Crystal, Space group, Method, Mean distance from the K site to its 10 nearest neighbours [Å]
potassium ozonide, P2_1, DFT (r2SCAN), 2.906
KVBr6, C2/m, DFT (r2SCAN), 3.615